Simulation summary

Crystal	Case	Method	Remark	Oxygen K-edge photoabsorption onset (defined by σ reaching 0.25 Mb) [eV]	Centroid energy of the O K-edge absorption spectrum between 528 and 548 eV [eV]	O K-edge XAS peak position (1st of 3 peaks) [eV]	O K-edge XAS peak position (peak 2 of 3) [eV]	Position of the 3rd of 3 oxygen K-edge X-ray absorption peaks [eV]
amorphous-phase InGaZnO4	O atom (neighbours Ga at 1.93 Å (which has 6 O), In at 2.16 Å (5 O), In at 2.19 Å (5 O)), defect-free, quenched sample 4, 1 eV broadening, energy scale calibrated to ZnO's measured peak	LAK with a full core hole on r2SCAN geometries	such values missed their lab check; a learned potential made the glass	531.45	538.26	532.7	534.6	539.0